DFT results

According to DFT-HSE06, Hf3Co2Li3 [P-62m] has a calculated bandgap of 0.0 eV.
According to DFT-PBEsol, Y2Sc2BiSe3 [Cmmm] (remark: without LO-TO splitting) has a highest optical phonon frequency at Γ of 237 cm⁻¹.
According to DFT-PBEsol, WTiSiC3 [P3m1] (remark: without LO-TO splitting) has a highest optical phonon frequency at Γ of 782 cm⁻¹.
At the DFT-PBEsol level, Nb5Ir4Pd [P4/mmm] (+1% uniaxial strain along [001]) shows an average DOS within approximately ±0.2 eV of the Fermi level of 0.829 states/eV per atom, an energy difference ΔE with respect to the unstrained lattice of 1.341 meV/atom and a uniaxial normal stress (compression negative) of 3.162 GPa.
At the PET-OMat-S (machine-learned potential) level, CoAu3In4 [P-3m1] (remark: without LO-TO splitting) shows a highest optical phonon frequency at Γ of 215 cm⁻¹.
According to DFT-PBEsol, Hf2FeIn [P4/mmm] has a formation energy of -0.3 eV atom⁻¹.
According to MS0, MnGeTe4 [C2/m] has a calculated bandgap of 0.0 eV.
According to DFT-r2SCAN, Nb7Ni [I4/mmm] has a cell volume per atom of 17 Å^3/atom.